According to r2SCAN+rVV10, MoCl5 adsorbed on a full inhibitor layer of 3-hexyne (bound by hexyne + H* → C6H11*; 2.7 per nm²) on non-crystalline TiO<sub>2</sub> with 4.1 surface OH groups per square nanometer (in-plane cell area 1.46 nm²) (remark: one patch of a glass that a learned potential made) has a minimum Cl(molecule)–Ti(surface) distance of 2.94 Å, a precursor Mo height above the top non-hydrogen atom of the undisturbed layer of -1.5 Å and a total Bader charge of the adsorbed molecule of -0.62 e.
According to r2SCAN+rVV10, MoOCl4 adsorbed on H/O/TiN(111) with a full O layer on the next-layer N sites and an H:O ratio of 1:3, H sitting on O (in-plane cell area 0.93 nm²) (remark: includes a rearrangement of the surface) has a minimum Cl(molecule)–Ti(surface) distance of 2.34 Å, a minimum O(molecule)–H(surface) distance of 1.64 Å, a minimum Cl(molecule)–H(surface) distance of 2.05 Å, a maximum relative elongation of the molecule's Mo–Cl bonds on adsorption of 11 % and a total Bader charge of the adsorbed molecule of -1.03 e.